DFT results

When monoclinic PbGe2F6 (010) in C2/m, #12 (13.9 Å thin film) is calculated with HISS+SOC, the calculated E_gap is 4.61 eV.